4H-silicon carbide, interstitial iron atom ($\mathrm{Fe_{i}}$), 4H polytype, charge 0, spin 1, about C3v symmetry, nucleus: C with 4 Si at 1.88 to 1.89 Å, 4.63 Å from the atom with the most spin, mean of 3 alike by r2SCAN on HSE06 geometries → net unpaired spin inside the atomic Voronoi polyhedron 0.014 electrons
c-silicon, silicon vacancy adjacent to a zinc substitutional (VSi–ZnSi), charge -1, spin 1/2, about Cs symmetry, nucleus: Si with 3 Si at 2.35 to 2.39 Å and 1 Zn at 2.73 Å, 5.51 Å from the atom with the most spin by PBEsol on HSE06 geometries → net unpaired spin inside the atomic Voronoi polyhedron 0.121 electrons